DFT results

ωB97X-D3(BJ) predicts that gaseous N2H4 (name: hydrazine) has a N-H bond distance of 1.015 angstrom and a N-N internuclear distance of 1.426 angstrom. ωB97X-D3(BJ) gives gaseous Hacnac⁺ (doublet, cation of: 4-methylamino-3-penten-2-one) a N-H bond distance of 1.033 angstrom and a C-O bond distance of 1.226 angstrom. r²SCAN predicts that a regular Si-Si bond with added NH near the interface of nitrided SiO2 on Si(001) (1.2 Å from interface 1 on the Si side) (remark: one site in one model; this method missed its lab check) has a N–H interatomic distance, q = 0 of 1.020 angstrom, a harmonic N–H stretching wavenumber in charge state 0 of 3440 1/cm, an anharmonic nitrogen-hydrogen stretching wavenumber, charge 0 of 3290 1/cm, a N-D stretch frequency in the harmonic approximation, charge state 0 of 2514 1/cm and an anharmonic N–D stretching-mode wavenumber (q = 0) of 2433 1/cm. r²SCAN predicts that an O vacancy with added NH near the interface of amorphous SiO2 on amorphous InGaZnO4 (model 2) (0.4 Å into the amorphous SiO2 from interface 1) (remark: one site in one model; this method missed its lab check) has a N–H interatomic distance, q = 0 of 1.024 angstrom, a harmonic N–H stretching wavenumber in charge state 0 of 3396 1/cm, an anharmonic nitrogen-hydrogen stretching wavenumber, charge 0 of 3247 1/cm, a N-D stretch frequency in the harmonic approximation, charge state 0 of 2482 1/cm and an anharmonic N–D stretching-mode wavenumber (q = 0) of 2401 1/cm. ωB97X-D3(BJ) gives gaseous Hnacnac (name: N,N'-dimethyl-2,4-pentanediimine (enamine)) a N-H bond distance of 1.024 angstrom. ωB97X-D3(BJ) gives gaseous 1,4-C6H4(NH2)2⁺ (doublet, cation of: 1,4-diaminobenzene) a N-H bond distance of 1.009 angstrom, a C-N bond distance of 1.338 angstrom, a length of the shortest C-C bond of 1.366 angstrom, a C-C bond length (max.) of 1.432 angstrom and a C-H bond distance of 1.093 angstrom. r²SCAN predicts that V_O with NH added, near the amorphous Al2O3/amorphous In3GaZn2O8 interface (0.4 angstroms inside the Al2O3 (amorphous) from interface 1) (remark: one site in one model; this method missed its lab check) has a N–H interatomic distance, q = 0 of 1.018 angstrom, a harmonic N–H stretching wavenumber in charge state 0 of 3422 1/cm, an anharmonic nitrogen-hydrogen stretching wavenumber, charge 0 of 3251 1/cm, a N-D stretch frequency in the harmonic approximation, charge state 0 of 2500 1/cm and an anharmonic N–D stretching-mode wavenumber (q = 0) of 2409 1/cm. r²SCAN predicts that a Si dangling bond (backed by two Si and one O) with added NH2 near the interface of HfO2 on Si(001) (0.5 Å into the Si from interface 1, the upper (001) face of Si against HfO2) (remark: one site in one model; this method missed its lab check) has a N–H interatomic distance, q = 0 of 1.017 angstrom, a harmonic N–H stretching wavenumber in charge state 0 of 3455 1/cm, an anharmonic nitrogen-hydrogen stretching wavenumber, charge 0 of 3287 1/cm, a N-D stretch frequency in the harmonic approximation, charge state 0 of 2525 1/cm and an anharmonic N–D stretching-mode wavenumber (q = 0) of 2435 1/cm.